Calculated properties

| Crystal | Symmetry | Case | Method | Remark | Maximum zone-center phonon frequency (no LO-TO splitting) [cm^-1] |
|---|---|---|---|---|---|
| LaPd5P | P4/mmm, no. 123 | - | PET-OMat-S (machine-learned potential) | without LO-TO splitting | 275 |
| PbSi4C5 | P3m1, no. 156 | - | PET-MAD-S 1.6 (machine-learned potential) | without LO-TO splitting | 902 |
| FeCo4Pd | P3m1, no. 156 | - | r2SCAN meta-GGA | without LO-TO splitting | 292 |
| Hf2ZrTiO8 | Cmm2, no. 35 | +2.4% (001) biaxial strain, out-of-plane dimension fixed | r2SCAN meta-GGA | without LO-TO splitting | 744 |
| Cd2Zn3O5 | Cm, no. 8 | +1.2% uniaxial deformation along [100] | r2SCAN meta-GGA | without LO-TO splitting | 544 |
| Cu3Au-type MnPt3 | - | ε_biax = +1% in the (111) plane | DFT (PBEsol) | without LO-TO splitting | 209 |
| Pb2Ge2STe3 | R3m | +3.6% biaxial strain in the (0001) plane, other dimensions held | HSE06 hybrid DFT | without LO-TO splitting | 190 |
| Nb2Mo | Cmcm | - | DFT (PBEsol) | without LO-TO splitting | 257 |